Computed values

Crystal	Space group	Theory	Result
SnMnRb2Se4	Fddd	r²SCAN+rVV10	nearest neighbours (Sn–Se) 2.53 Å; nearest neighbours (Mn–Se) 2.57 Å; nearest neighbours (Rb–Se) 3.58 Å
W2V3Si3	Ibam	r2SCAN	nearest neighbours (Si–Si) 2.38 Å; nearest neighbours (V–V) 2.38 Å; nearest neighbours (V–Si) 2.47 Å; nearest neighbours (W–Si) 2.51 Å
Pa3K5Se8	R-3m	r²SCAN+rVV10	nearest neighbours (Pa–Se) 2.90 Å; nearest neighbours (K–Se) 3.12 Å
Ca8Bi5I	I-4	r²SCAN+rVV10	nearest neighbours (Ca–Bi) 3.15 Å; nearest neighbours (Ca–I) 3.33 Å
Ga2AgCa5	I4/mcm	r2SCAN	nearest neighbours (Ga–Ga) 2.67 Å; nearest neighbours (Ca–Ga) 3.12 Å; nearest neighbours (Ca–Ag) 3.38 Å
MnCs2Cl2F2	I4/mmm	r²SCAN+U+rVV10	nearest neighbours (Mn–F) 2.32 Å; nearest neighbours (Mn–Cl) 2.47 Å; nearest neighbours (Cs–F) 3.09 Å
AuLaCa2	Cmcm	r2SCAN	nearest neighbours (La–Au) 3.03 Å; nearest neighbours (Ca–Au) 3.09 Å
Ra2EuRhO6	Fm-3m	r2SCAN	nearest neighbours (Rh–O) 1.97 Å; nearest neighbours (Eu–O) 2.28 Å; nearest neighbours (Ra–O) 3.01 Å
AuCsC2	P4/mmm	r2SCAN	nearest neighbours (C–C) 1.24 Å; nearest neighbours (Au–C) 1.98 Å; nearest neighbours (Cs–C) 3.44 Å
V4MnS8	P6_3/mmc	r2SCAN	nearest neighbours (V–S) 2.33 Å; nearest neighbours (Mn–S) 2.50 Å
Fr2Cl13	P-1	r²SCAN+rVV10	nearest neighbours (Cl–Cl) 2.08 Å; nearest neighbours (Fr–Cl) 3.50 Å
C10H6Cl2N2S2	P-1	r²SCAN+rVV10	nearest neighbours (C–H) 1.08 Å; nearest neighbours (C–N) 1.30 Å; nearest neighbours (C–C) 1.38 Å; nearest neighbours (C–S) 1.73 Å; nearest neighbours (C–Cl) 1.82 Å
Cu5Pd6Sc	Cmmm	r2SCAN	nearest neighbours (Pd–Cu) 2.56 Å; nearest neighbours (Sc–Pd) 2.65 Å
OsNd3	Pnma	r2SCAN	nearest neighbours (Nd–Os) 2.82 Å
Al2GaPd4Y	R-3m	r2SCAN	nearest neighbours (Pd–Ga) 2.48 Å; nearest neighbours (Pd–Al) 2.53 Å; nearest neighbours (Y–Pd) 3.03 Å
BiK3Te3	P2_13	r²SCAN+rVV10	nearest neighbours (Bi–Te) 2.90 Å; nearest neighbours (K–Te) 3.46 Å